Simulation summary

## rock-salt cadmium sulfide (Fm-3m)
PBE+D3(BJ) results
E − EWZ: 49.82 meV atom⁻¹

## indium nitride (InN) (P-6m2)
rSCAN results
remark: doubtful: it includes the strain energy of another functional's geometry
E − EWZ: 589.4 meV atom⁻¹